Relaxed structures from a DFT study of Si on Sb's site at the Ga core of the 90° Shockley partial in GaSb (F-43m)

They can include metastable forms and reference structures, such as a clean host or a free molecule. Learned potentials proposed many of the starting structures, and made any amorphous part.

The defect in the dipole's cell (Ga288Sb287Si, charge +1), relaxed in r2SCAN:
576
Lattice="21.2393 -21.3152 0.0118 23.7565 21.3152 -0.032 0 0 17.3492" pbc="T T T"
Sb 22.129 -18.204 0.012
Ga 24.616 -17.318 0.012
Sb 24.496 -14.658 0.008
Sb 16.973 -14.635 0.01
Ga 19.484 -13.749 0.013
Ga 26.974 -13.734 0.001
Sb 11.882 -11.091 0.021
Sb 19.444 -11.086 0.009
Sb 26.918 -11.09 0.002
Ga 21.954 -10.208 0.006
Sb 29.425 -7.573 -0.003
Sb 21.984 -7.547 0.007
Ga 24.492 -6.661 0.003
Ga 31.915 -6.71 0.017
Ga 9.312 -6.612 0.015
Ga 16.984 -6.644 0
Sb 31.965 -4.058 0.016
Sb 17.103 -3.982 -0.005
Sb 24.611 -3.998 0.002
Sb 9.22 -3.943 0.015
Ga 4.154 -3.089 0.017
Ga 19.654 -3.108 0.001
Ga 27.121 -3.101 -0.006
Sb 20.008 -0.459 0.001
Ga 1.236 0.455 0.029
Sb 22.856 3.105 -0.003
Sb 38.352 3.063 0.004
Sb 15.511 3.226 0.001
Ga 25.38 4.012 -0.005
Ga 40.849 4.021 -0.011
Ga 17.989 4.051 0
Sb 33.099 6.607 0.023
Sb 18.066 6.685 0.007
Sb 25.503 6.671 -0.002
Ga 35.628 7.528 -0.006
Ga 20.55 7.563 -0.002
Ga 28.025 7.552 0.001
Sb 13.112 10.159 -0.013
Sb 20.576 10.212 0.003
Sb 28.067 10.219 -0.001
Ga 15.599 11.03 0.027
Ga 23.064 11.111 -0.007
Ga 30.584 11.106 0.011
Sb 23.027 13.769 -0.01
Sb 30.561 13.78 -0.005
Ga 18.051 14.567 -0.015
Ga 25.521 14.664 -0.012
Sb 25.412 17.324 -0.019
Ga 20.402 18.181 -0.018
Sb 3.78 -0.434 0.093
Ga 8.575 0.695 0.078
Ga 33.075 3.912 0.068
Sb 15.578 13.67 0.067
Ga 34.464 -3.265 0.188
Ga 14.933 0.664 0.327
Sb 34.986 -0.684 0.695
Ga 12.635 0.668 1.336
Sb 37.626 -0.66 1.917
Ga 7.155 3.981 1.944
Sb 13.225 -3.849 2.004
Sb 11.844 3.158 1.998
Sb 28.19 -14.68 2.14
Sb 30.622 -11.114 2.148
Ga 13.174 -6.541 2.095
Ga 15.854 -3.045 2.142
Sb 31.104 -0.501 2.12
Sb 23.728 -0.445 2.149
Ga 26.279 0.459 2.091
Ga 42.515 0.474 2.136
Ga 14.266 4.135 2.126
Ga 9.406 7.569 2.092
Sb 21.652 17.291 2.149
Ga 24.123 18.198 2.147
Sb 18.392 -18.191 2.177
Ga 20.885 -17.291 2.18
Sb 20.753 -14.639 2.176
Ga 15.657 -13.791 2.179
Ga 23.25 -13.759 2.168
Sb 15.651 -11.102 2.171
Sb 23.2 -11.103 2.171
Ga 33.121 -10.299 2.162
Ga 10.624 -10.157 2.193
Ga 18.176 -10.207 2.18
Ga 25.692 -10.212 2.172
Sb 33.111 -7.671 2.166
Sb 25.714 -7.558 2.17
Sb 10.637 -7.458 2.18
Sb 18.212 -7.533 2.186
Ga 20.741 -6.659 2.177
Ga 28.208 -6.68 2.162
Sb 20.865 -3.994 2.183
Sb 28.302 -4.022 2.163
Sb 5.467 -3.949 2.192
Ga 38.002 -3.276 2.167
Ga 30.796 -3.161 2.187
Ga 23.393 -3.096 2.168
Ga 7.978 -2.987 2.212
Sb 16.399 -0.427 2.24
Ga 18.895 0.449 2.198
Ga 5.096 0.477 2.241
Sb 4.656 3.122 2.154
Sb 19.147 3.104 2.171
Sb 26.638 3.107 2.151
Ga 36.936 3.863 2.166
Ga 21.644 4 2.168
Ga 29.209 3.969 2.159
Sb 29.297 6.646 2.162
Sb 36.885 6.573 2.156
Sb 14.344 6.746 2.173
Sb 21.765 6.657 2.168
Ga 31.841 7.51 2.204
Ga 16.843 7.551 2.176
Ga 24.263 7.564 2.166
Sb 16.849 10.185 2.19
Sb 24.308 10.226 2.166
Sb 31.87 10.207 2.178
Ga 19.329 11.082 2.171
Ga 26.814 11.122 2.165
Sb 19.29 13.731 2.169
Sb 26.794 13.789 2.16
Ga 21.766 14.636 2.16
Ga 29.304 14.697 2.166
Sb 23.779 20.857 2.154
Ga 35.585 -6.822 2.275
Sb 34.29 3.01 2.291
Sb 35.558 -4.19 2.375
Sb 7.693 -0.323 2.371
Ga 33.549 0.443 2.612
Sb 12.663 -0.371 3.871
Ga 12.074 -2.968 4.228
Sb 41.228 -0.463 4.243
Ga 29.872 0.446 4.24
Ga 38.653 0.454 4.198
Ga 10.673 4.081 4.219
Sb 22.147 -18.197 4.341
Ga 24.636 -17.305 4.326
Sb 24.484 -14.657 4.34
Sb 16.971 -14.648 4.342
Ga 19.483 -13.759 4.342
Ga 26.973 -13.792 4.316
Sb 19.447 -11.098 4.342
Sb 26.908 -11.14 4.331
Ga 29.387 -10.264 4.32
Ga 14.394 -10.154 4.329
Ga 21.956 -10.217 4.339
Sb 21.989 -7.557 4.339
Sb 29.379 -7.629 4.33
Sb 14.411 -7.46 4.302
Ga 31.879 -6.858 4.334
Ga 24.491 -6.662 4.336
Sb 31.88 -4.239 4.331
Sb 24.609 -4.004 4.332
Ga 4.124 -3.108 4.347
Ga 19.621 -3.085 4.348
Ga 27.113 -3.111 4.328
Sb 27.384 -0.455 4.301
Sb 3.765 -0.449 4.342
Ga 1.255 0.466 4.323
Sb 15.426 3.102 4.274
Sb 22.869 3.105 4.333
Sb 38.322 3.098 4.319
Sb 8.187 3.229 4.274
Ga 17.916 3.982 4.331
Ga 25.395 4.006 4.322
Ga 40.846 4.008 4.306
Sb 18.034 6.636 4.344
Sb 10.645 6.717 4.252
Sb 25.517 6.672 4.328
Ga 20.525 7.53 4.334
Ga 35.629 7.512 4.335
Ga 13.119 7.586 4.339
Ga 28.04 7.565 4.326
Sb 13.112 10.211 4.343
Sb 20.561 10.184 4.334
Sb 28.09 10.24 4.328
Ga 23.048 11.094 4.334
Ga 30.613 11.149 4.337
Sb 23.014 13.753 4.329
Sb 30.623 13.84 4.327
Ga 18.052 14.592 4.347
Ga 25.507 14.647 4.325
Sb 25.39 17.306 4.316
Ga 20.408 18.2 4.313
Sb 11.883 -11.102 4.354
Ga 16.959 -6.607 4.352
Ga 9.389 -6.488 4.355
Sb 39.216 -4.075 4.361
Sb 17.047 -3.934 4.361
Sb 9.409 -3.774 4.351
Sb 19.985 -0.438 4.417
Ga 15.148 0.432 4.392
Ga 22.537 0.453 4.356
Sb 30.436 3.063 4.356
Sb 33.093 6.597 4.405
Ga 15.615 11.023 4.368
Sb 15.6 13.652 4.406
Ga 34.289 -3.293 4.542
Ga 33.058 3.9 4.465
Ga 8.771 0.67 4.661
Sb 33.801 -0.698 5.066
Ga 11.052 0.645 5.686
Sb 31.148 -0.674 6.26
Sb 37.667 -0.505 6.431
Ga 42.494 0.46 6.415
Sb 11.818 3.13 6.376
Ga 9.429 7.562 6.442
Sb 18.37 -18.2 6.509
Ga 20.872 -17.305 6.509
Sb 20.741 -14.649 6.516
Sb 28.185 -14.621 6.518
Ga 23.239 -13.77 6.511
Ga 15.705 -13.739 6.51
Sb 15.674 -11.068 6.495
Sb 23.19 -11.113 6.511
Sb 30.628 -11.113 6.489
Ga 33.115 -10.261 6.523
Ga 10.624 -10.162 6.522
Ga 18.196 -10.195 6.508
Ga 25.683 -10.232 6.498
Sb 25.697 -7.579 6.505
Sb 33.107 -7.633 6.531
Sb 10.635 -7.465 6.52
Sb 18.23 -7.533 6.503
Ga 20.754 -6.658 6.506
Ga 28.189 -6.719 6.502
Ga 13.171 -6.55 6.492
Sb 28.252 -4.073 6.503
Sb 5.432 -3.993 6.508
Sb 20.879 -3.999 6.501
Sb 13.218 -3.858 6.479
Ga 30.741 -3.277 6.479
Ga 37.961 -3.171 6.509
Ga 23.406 -3.103 6.503
Ga 7.931 -3.039 6.504
Sb 23.75 -0.454 6.513
Ga 26.258 0.477 6.492
Sb 4.599 3.12 6.503
Sb 19.121 3.091 6.505
Sb 26.618 3.121 6.502
Ga 14.301 3.997 6.466
Ga 21.633 3.986 6.496
Ga 29.169 4.006 6.495
Ga 37.043 3.992 6.526
Ga 7.057 4.059 6.495
Sb 14.326 6.647 6.487
Sb 21.757 6.648 6.503
Sb 29.282 6.671 6.505
Sb 36.951 6.66 6.502
Ga 16.813 7.52 6.513
Ga 24.261 7.547 6.497
Ga 31.818 7.548 6.541
Sb 16.841 10.162 6.534
Sb 24.302 10.209 6.499
Sb 31.861 10.23 6.514
Ga 19.325 11.055 6.504
Ga 26.808 11.1 6.497
Sb 19.299 13.702 6.5
Sb 26.779 13.765 6.492
Ga 21.764 14.644 6.496
Ga 29.285 14.66 6.49
Sb 21.657 17.304 6.486
Ga 24.131 18.21 6.485
Sb 23.802 20.873 6.458
Ga 35.594 -6.809 6.58
Sb 35.566 -4.177 6.649
Ga 15.812 -3.008 6.553
Sb 7.339 -0.424 6.607
Ga 18.675 0.449 6.579
Ga 4.858 0.46 6.55
Sb 34.523 3.063 6.635
Sb 16.073 -0.349 6.733
Ga 35.239 0.489 6.944
Sb 11.062 -0.411 8.203
Ga 30.136 0.449 8.542
Sb 14.445 -7.511 8.64
Ga 11.721 -3.002 8.553
Sb 27.55 -0.459 8.593
Sb 41.389 -0.465 8.623
Ga 38.905 0.437 8.55
Sb 30.474 3.092 8.635
Ga 10.689 4.079 8.561
Sb 10.641 6.707 8.616
Sb 22.125 -18.203 8.686
Ga 24.606 -17.307 8.684
Sb 24.487 -14.651 8.682
Sb 16.975 -14.634 8.685
Ga 19.486 -13.749 8.687
Ga 26.959 -13.726 8.677
Sb 11.881 -11.09 8.695
Sb 19.445 -11.086 8.684
Sb 26.918 -11.084 8.676
Ga 14.405 -10.189 8.668
Ga 21.955 -10.208 8.681
Ga 29.412 -10.22 8.659
Sb 29.425 -7.573 8.672
Sb 21.984 -7.547 8.681
Ga 24.494 -6.665 8.678
Ga 31.916 -6.709 8.692
Ga 9.308 -6.615 8.69
Ga 16.984 -6.645 8.675
Sb 31.965 -4.057 8.691
Sb 39.208 -4.103 8.653
Sb 17.105 -3.983 8.669
Sb 24.611 -4.001 8.677
Sb 9.216 -3.948 8.69
Ga 4.151 -3.098 8.691
Ga 19.655 -3.108 8.675
Ga 27.121 -3.102 8.669
Sb 20.008 -0.46 8.674
Ga 1.23 0.455 8.703
Ga 22.522 0.456 8.657
Sb 8.262 3.112 8.658
Sb 22.852 3.104 8.671
Sb 38.356 3.065 8.678
Sb 15.516 3.228 8.677
Ga 33.075 3.912 8.743
Ga 25.377 4.011 8.669
Ga 40.855 4.022 8.663
Ga 17.994 4.052 8.676
Sb 33.098 6.607 8.697
Sb 18.065 6.685 8.682
Sb 25.501 6.669 8.673
Ga 13.13 7.545 8.653
Ga 28.023 7.55 8.676
Ga 35.628 7.528 8.668
Ga 20.55 7.563 8.673
Sb 13.121 10.174 8.661
Sb 20.575 10.211 8.678
Sb 28.065 10.216 8.673
Ga 15.607 11.039 8.701
Ga 23.062 11.109 8.668
Ga 30.582 11.103 8.686
Sb 15.582 13.677 8.742
Sb 23.025 13.767 8.665
Sb 30.558 13.774 8.669
Ga 18.054 14.571 8.66
Ga 25.518 14.66 8.662
Sb 25.409 17.32 8.655
Ga 20.404 18.184 8.657
Sb 3.771 -0.443 8.766
Ga 8.593 0.438 8.752
Ga 34.465 -3.264 8.863
Ga 14.948 0.667 9.007
Sb 34.987 -0.683 9.37
Ga 12.657 0.66 10.009
Sb 37.627 -0.659 10.591
Sb 13.229 -3.856 10.681
Sb 11.872 3.146 10.704
Sb 28.185 -14.628 10.832
Sb 15.651 -11.102 10.847
Sb 23.201 -11.102 10.847
Sb 30.624 -11.11 10.826
Ga 33.124 -10.296 10.838
Sb 33.112 -7.669 10.841
Sb 25.715 -7.561 10.848
Ga 28.208 -6.681 10.838
Ga 13.175 -6.545 10.771
Sb 28.302 -4.022 10.838
Ga 38.003 -3.275 10.841
Ga 23.393 -3.097 10.842
Ga 15.858 -3.046 10.817
Sb 31.104 -0.501 10.794
Sb 23.728 -0.445 10.823
Ga 26.279 0.459 10.765
Ga 42.516 0.475 10.813
Sb 4.599 3.105 10.845
Sb 19.145 3.103 10.85
Sb 26.637 3.107 10.825
Ga 36.938 3.863 10.84
Ga 7.045 4.05 10.816
Ga 21.642 3.999 10.844
Ga 29.208 3.969 10.833
Ga 14.286 4.137 10.812
Sb 29.297 6.645 10.837
Sb 36.885 6.573 10.83
Sb 14.346 6.748 10.849
Sb 21.763 6.656 10.843
Ga 9.419 7.574 10.787
Ga 24.261 7.562 10.841
Sb 24.305 10.223 10.841
Ga 19.33 11.083 10.847
Ga 26.81 11.118 10.839
Sb 19.291 13.732 10.844
Sb 26.789 13.783 10.835
Ga 21.766 14.637 10.835
Ga 29.298 14.686 10.841
Sb 21.653 17.292 10.824
Ga 24.124 18.198 10.822
Sb 23.78 20.857 10.832
Sb 18.396 -18.189 10.854
Ga 20.891 -17.291 10.861
Sb 20.753 -14.639 10.853
Ga 15.658 -13.791 10.854
Ga 23.248 -13.757 10.85
Ga 10.623 -10.156 10.868
Ga 18.176 -10.207 10.855
Ga 25.694 -10.217 10.854
Sb 10.636 -7.457 10.856
Sb 18.212 -7.534 10.861
Ga 20.741 -6.659 10.852
Sb 5.457 -3.963 10.868
Sb 20.866 -3.995 10.858
Ga 30.796 -3.161 10.863
Ga 7.967 -3.018 10.902
Sb 16.407 -0.43 10.918
Ga 18.9 0.447 10.874
Ga 5.079 0.462 10.917
Ga 31.841 7.509 10.879
Ga 16.844 7.553 10.852
Sb 16.851 10.187 10.866
Sb 31.869 10.206 10.853
Ga 35.586 -6.821 10.95
Sb 35.559 -4.189 11.05
Sb 34.29 3.01 10.965
Sb 7.666 -0.357 11.084
Ga 33.549 0.443 11.286
Sb 12.661 -0.37 12.547
Ga 12.072 -2.967 12.899
Sb 41.228 -0.463 12.917
Ga 29.872 0.446 12.914
Ga 38.653 0.453 12.873
Ga 10.665 4.077 12.913
Sb 10.644 6.715 12.946
Sb 22.144 -18.199 13.03
Ga 24.631 -17.304 13.041
Sb 24.483 -14.656 13.02
Sb 16.971 -14.648 13.017
Ga 19.483 -13.76 13.019
Ga 26.974 -13.795 13.035
Sb 11.883 -11.102 13.029
Sb 19.447 -11.098 13.017
Sb 26.908 -11.142 13.019
Ga 29.386 -10.264 13.001
Ga 14.394 -10.153 13.005
Ga 21.956 -10.217 13.016
Sb 21.989 -7.557 13.014
Sb 29.379 -7.629 13.006
Sb 14.41 -7.458 12.98
Ga 31.879 -6.859 13.01
Ga 24.491 -6.662 13.011
Ga 16.958 -6.607 13.027
Ga 9.389 -6.489 13.033
Sb 31.88 -4.24 13.006
Sb 39.216 -4.075 13.036
Sb 24.609 -4.004 13.006
Sb 17.048 -3.935 13.037
Sb 9.409 -3.775 13.039
Ga 4.122 -3.11 13.026
Ga 19.621 -3.086 13.023
Ga 27.113 -3.111 13.003
Sb 3.764 -0.452 13.028
Sb 27.384 -0.455 12.975
Ga 1.254 0.465 13.003
Ga 22.539 0.453 13.031
Sb 15.426 3.101 12.964
Sb 22.869 3.105 13.007
Sb 30.436 3.063 13.03
Sb 38.322 3.098 12.993
Sb 8.181 3.231 13.044
Ga 17.915 3.981 13.013
Ga 25.395 4.006 12.997
Ga 40.846 4.008 12.981
Sb 18.033 6.635 13.02
Sb 25.517 6.673 13.003
Ga 20.524 7.53 13.01
Ga 35.629 7.512 13.009
Ga 13.119 7.583 13.017
Ga 28.04 7.564 13.001
Sb 13.112 10.209 13.019
Sb 20.56 10.184 13.01
Sb 28.09 10.24 13.002
Ga 15.615 11.022 13.043
Ga 23.048 11.094 13.009
Ga 30.613 11.15 13.012
Sb 23.014 13.753 13.005
Sb 30.623 13.84 13.003
Ga 18.052 14.591 13.022
Ga 25.506 14.647 13.001
Sb 25.389 17.305 12.992
Ga 20.409 18.2 12.988
Sb 19.988 -0.439 13.094
Ga 15.148 0.43 13.065
Ga 33.058 3.9 13.139
Sb 33.093 6.597 13.08
Sb 15.6 13.651 13.081
Ga 34.289 -3.294 13.217
Ga 8.768 0.665 13.349
Sb 33.801 -0.699 13.741
Ga 11.057 0.651 14.368
Sb 31.148 -0.674 14.935
Sb 37.666 -0.506 15.106
Ga 42.493 0.459 15.091
Sb 11.791 3.136 15.084
Ga 14.279 3.993 15.149
Ga 9.417 7.554 15.14
Sb 23.801 20.872 15.136
Sb 18.365 -18.202 15.187
Ga 20.866 -17.306 15.192
Sb 28.191 -14.68 15.211
Sb 20.741 -14.649 15.192
Ga 23.24 -13.772 15.194
Ga 15.704 -13.739 15.185
Sb 15.674 -11.068 15.17
Sb 23.19 -11.114 15.188
Sb 30.625 -11.12 15.166
Ga 33.111 -10.267 15.2
Ga 10.625 -10.163 15.197
Ga 18.196 -10.195 15.183
Ga 25.682 -10.229 15.18
Sb 25.696 -7.577 15.181
Sb 33.106 -7.637 15.206
Sb 10.637 -7.466 15.196
Sb 18.23 -7.533 15.178
Ga 20.754 -6.658 15.18
Ga 28.188 -6.718 15.177
Ga 13.169 -6.541 15.169
Sb 28.252 -4.073 15.178
Sb 5.439 -3.979 15.186
Sb 20.878 -3.999 15.177
Sb 13.213 -3.845 15.157
Ga 30.741 -3.277 15.154
Ga 37.96 -3.173 15.183
Ga 23.405 -3.102 15.177
Ga 7.937 -3.009 15.193
Ga 15.811 -3.006 15.228
Sb 23.751 -0.453 15.189
Ga 4.871 0.472 15.226
Ga 26.259 0.477 15.167
Sb 4.64 3.13 15.193
Sb 19.125 3.091 15.183
Sb 26.619 3.121 15.177
Ga 21.636 3.987 15.172
Ga 29.17 4.006 15.169
Ga 37.042 3.991 15.2
Sb 14.322 6.643 15.166
Sb 21.759 6.649 15.178
Sb 29.282 6.672 15.179
Sb 36.951 6.66 15.176
Ga 16.81 7.517 15.188
Ga 24.263 7.549 15.172
Ga 31.819 7.548 15.215
Sb 16.839 10.16 15.209
Sb 24.305 10.212 15.174
Sb 31.862 10.231 15.189
Ga 19.324 11.054 15.179
Ga 26.811 11.104 15.172
Sb 19.298 13.701 15.175
Sb 26.783 13.77 15.167
Ga 21.764 14.643 15.171
Ga 29.291 14.67 15.165
Sb 21.656 17.303 15.161
Ga 24.13 18.21 15.161
Ga 35.593 -6.811 15.255
Sb 35.565 -4.179 15.324
Sb 7.36 -0.393 15.332
Ga 18.675 0.45 15.254
Sb 34.522 3.062 15.309
Sb 16.072 -0.348 15.408
Ga 7.155 3.98 15.372
Ga 35.239 0.488 15.619
Sb 11 -0.382 16.898
Ga 11.716 -2.971 17.23
Ga 30.137 0.449 17.217
Ga 38.903 0.435 17.225
Ga 10.505 4.01 17.238
Ga 14.405 -10.187 17.343
Ga 29.409 -10.22 17.333
Sb 14.444 -7.508 17.314
Sb 39.205 -4.106 17.328
Sb 27.551 -0.458 17.268
Sb 41.386 -0.467 17.298
Ga 22.522 0.457 17.332
Si 8.279 3.131 17.334
Sb 30.474 3.093 17.31
Sb 10.63 6.659 17.294
Ga 13.111 7.525 17.329
